Calculated properties

| Compound | Symmetry | experiment | Functional | Result |
|---|---|---|---|---|
| MgFeO<sub>3</sub> | Pnma | - | HSE06 | magnitude of the largest Fe magnetic moment within atomic spheres 3.51 μ_B |
| KCuCl<sub>2</sub>F | I4/mcm | - | HSE06 | magnitude of the largest Cu magnetic moment within atomic spheres 0.74 μ_B |
| AgAlF<sub>5</sub> | Immm | - | HSE06 | magnitude of the largest Ag magnetic moment within atomic spheres 0.67 μ_B |
| beta-Sr<sub>2</sub>VO<sub>4</sub> | - | - | HSE06 | magnitude of the largest V magnetic moment within atomic spheres 0.72 μ_B |
| Rb<sub>2</sub>LiPa<sub>2</sub>Se<sub>6</sub> | C2/m | - | HSE06 | magnitude of the largest Pa magnetic moment within atomic spheres 0.49 μ_B |
| PbFe2(AsO4)2(OH)2 | C2/m | - | HSE06 | magnitude of the largest Fe magnetic moment within atomic spheres 4.04 μ_B |
| CuNi<sub>2</sub>AsO<sub>6</sub> | R3 | - | HSE06 | magnitude of the largest Ni magnetic moment within atomic spheres 1.70 μ_B; magnitude of the largest Cu magnetic moment within atomic spheres 1.00 μ_B; magnitude of the largest O magnetic moment within atomic spheres 0.20 μ_B |
| Sr<sub>3</sub>LaNi<sub>2</sub>O<sub>8</sub> | Amm2 | - | HSE06 | magnitude of the largest Ni magnetic moment within atomic spheres 0.90 μ_B; magnitude of the largest O magnetic moment within atomic spheres 0.11 μ_B |
| K4Ag3O6 | C2/m | - | HSE06 | magnitude of the largest Ag magnetic moment within atomic spheres 0.22 μ_B; magnitude of the largest O magnetic moment within atomic spheres 0.16 μ_B |
| C<sub>12</sub>H<sub>11</sub>Br<sub>2</sub>CuN<sub>3</sub> | P2<sub>1</sub> | - | HSE06 | magnitude of the largest Cu magnetic moment within atomic spheres 0.68 μ_B |
| Sr2YMoO6 | C2/m | - | HSE06 | magnitude of the largest Mo magnetic moment within atomic spheres 0.51 μ_B |
| NiRh<sub>2</sub>Te<sub>4</sub> | C2/m | - | HSE06 | magnitude of the largest Ni magnetic moment within atomic spheres 0.95 μ_B |
| NiF<sub>2</sub> | Pbcn | NiF2 (tetragonal, P42/mnm): ordered moment 2 μB (for Ni, 23 K) | HSE06 | magnitude of the largest Ni magnetic moment within atomic spheres 1.76 μ_B |
| Pd3ScO6 | Cmmm | - | HSE06 | magnitude of the largest Pd magnetic moment within atomic spheres 0.30 μ_B |
| TlCrBr2F | P4/mmm | - | HSE06 | magnitude of the largest Cr magnetic moment within atomic spheres 3.08 μ_B |
| SrAcVO<sub>4</sub> | I4mm | - | HSE06 | magnitude of the largest V magnetic moment within atomic spheres 1.46 μ_B |